| Formula | Space group | Method | Remark | Result |
|---|---|---|---|---|
| ordered Ge0.1875Si0.8125 | #8 | DFT (PBE) | - | average electron effective mass 0.27 m0 |
| Ni4TiPbO8 | #216 | DFT (PBEsol) | not the ground state | Voigt–Reuss–Hill shear modulus 38.68 GPa; VRH-averaged elastic modulus E 108.0 GPa; C11 221.8 GPa; C12 149.0 GPa; C44 40.26 GPa; maximum atom-resolved spin moment 1.447 μ_B |